Calculated properties

tetragonal Ge2 Ni2 Pt1 Ru1 [P4mm]
functional: DFT (LDA)
total magnetic moment per atom: 0.00 Bohr magnetons per atom

orthorhombic Ge4 Si1 Sn1 [Imm2]
functional: MACE-MPA-0 (machine-learned potential)
Debye temperature Θ$_{D}$ from the average sound velocity: 291.4 K

trigonal Ge1 Pb3 Sn2 [P3m1]
functional: hybrid DFT (HSE06)
lowest q = 0 optical phonon frequency ν$_{opt}$ (minus sign if imaginary): 23.95 cm^-1

zinc blende SrO [F-43m]
functional: DFT (r2SCAN)
direction-averaged lattice contribution to the thermal conductivity at room temperature: 23.98 W m⁻¹ K⁻¹
average lattice thermal conductivity of the isotopically pure crystal at room temperature: 24.15 W m⁻¹ K⁻¹
lab value: SrO (rocksalt, Fm-3m): thermal conductivity = 11 W/(m K) (270 K)